Calculated properties

Q: What does r2SCAN+D4 give for a neutral missing S atom (4-fold site) in bismuth sulphide in P1̄, no. 2 (30-atom cell, S-rich)?
A: The formation energy E_f is 1.72 eV.

Q: What does r²SCAN give for a neutral Al vacancy in Mn4AlSnC2 in P-6m2 (32-atom cell, from the pure elements) (remark: not the ground state)?
A: The formation energy E_f is 2.22 eV.

Q: What does SevenNet-0 (machine-learned potential) give for a neutral missing Zn atom (site 2 of 5) in MgZn₅O₆ in Pm, no. 6 (24-atom cell, from the pure elements)?
A: The formation energy E_f is 5.56 eV.

Q: What does SevenNet-l3i5 (machine-learned potential) give for neutral interstitial Al in Sc₂GaAlN₄ in Pm, no. 6 (32-atom cell, from the pure elements)?
A: The formation energy E_f is 2.70 eV.

Q: What does optPBE-vdW give for neutral La on the Pd site in LaPdZnGe₂ in I4̄m2, no. 119 (25-atom cell, from the pure elements) (remark: doubtful: it includes the strain energy of another functional's geometry)?
A: The formation energy E_f is 3.35 eV.

Task: estimate the SOGGA result for a neutral missing Pd atom (8-fold site) in Hf₃TiPd₂ in P4mm, no. 99 (24-atom cell, from the pure elements) (remark: doubtful: it includes the strain energy of another functional's geometry).
Answer: formation energy E_f 2.70 eV

Q: What does optB88-vdW give for a neutral Sb vacancy in Na2AgSbCl6 in R3 (40-atom cell, from the pure elements) (remark: doubtful: it includes the strain energy of another functional's geometry)?
A: The formation energy E_f is 3.74 eV.

Q: What does LDA give for a neutral missing S atom (site 7 of 7) in WMo₃S₇Te in Pm, no. 6 (24-atom cell, from the pure elements) (remark: doubtful: it includes the strain energy of another functional's geometry)?
A: The formation energy E_f is 3.99 eV.

Task: estimate the r²SCAN result for a neutral C vacancy (site 2 of 3) in Hf8C5N3 in R-3m (32-atom cell, from the pure elements).
Answer: formation energy E_f 2.15 eV

Task: estimate the HSE06 result for a neutral missing Y atom in Y₄Bi₃ in I4̄3d, no. 220 (28-atom cell, Y-rich) (remark: doubtful: it includes the strain energy of another functional's geometry).
Answer: formation energy E_f 0.79 eV

Task: estimate the SevenNet-0 (machine-learned potential) result for a neutral missing Hf atom in HfFePtAl in F4̄3m, no. 216 (32-atom cell, from the pure elements).
Answer: formation energy E_f 3.15 eV

Task: estimate the r2SCAN+SOC result for a neutral missing Y atom (15-fold site) in Y₅AgZn₂ in Fmmm, no. 69 (32-atom cell, from the pure elements) (remark: doubtful: it includes the strain energy of another functional's geometry).
Answer: formation energy E_f 2.27 eV